{"compound": "wurtzite AlN", "space_group": "P63mc", "system": "Re on Al's site, net spin 1 μB at charge -1 and 0 μB at charge -2, in a metastable form at charge -1", "method": "HISS", "remark": "a lower electronic state was found; such values missed their lab check", "photoluminescence linewidth at 0 K for recombination of a valence-band hole with the defect in charge state -2 [eV]": 0.48}
{"compound": "alpha-aluminium oxide", "system": "point defect W_Al, net spin 0 μB at charge +3 and 1 μB at charge +2", "method": "HISS", "remark": "a lower state was found; such values missed their lab check", "photoluminescence linewidth at 0 K for recombination of a valence-band hole with the defect in charge state +2 [eV]": 0.76}
{"compound": "anatase titania", "system": "vanadium replacing Ti, net spin 0 μB at charge +1 and 1 μB at charge 0", "method": "HISS", "remark": "the host also self-traps holes; such values missed their lab check", "photoluminescence linewidth at 0 K for recombination of a valence-band hole with the defect in charge state 0 [eV]": 0.51}
{"compound": "4H-carborundum", "system": "N_C-Vac_C complex, on the hexagonal site of C and the quasi-cubic site of C, net spin 1 μB at charge 0 and 0 μB at charge -1", "method": "r2SCAN", "remark": "such values missed their lab check", "photoluminescence linewidth at 0 K for recombination of a valence-band hole with the defect in charge state -1 [eV]": 0.37}